DFT results

## reaction MoCp2Cl2* → Mo(cyclo[CCHCHCHCH])CpCl2* + H* on Mo(110) precovered with 14.3 Al per nm², 1.75 nm² cell
r2SCAN+rVV10//rev-vdW-DF2 results
remark: the same calculation in rev-vdW-DF2 missed its lab check on clean surfaces' barriers; it binds differently on the clean surface
ΔE_a,app (covered − clean), with gas-phase reference states: 1.60 eV

## reaction N₂O* → NO* + N* on Ru(0001) precovered with 1.3 DMBD per nm², 1.59 nm² cell, dmbd: 2,3-dimethylbutadiene
RPBE//rev-vdW-DF2 results
remark: the clean surface's value is doubtful; the clean surface's cell may differ in width
ΔE_a,app (covered − clean), with gas-phase reference states: -0.06 eV